r2SCAN+D3(BJ) gives WSSe in P3m1 (P3m1 order with 20% unlike pairs) an energy relative to the P3m1 ordering with 13% unlike pairs of -1.831 meV/atom.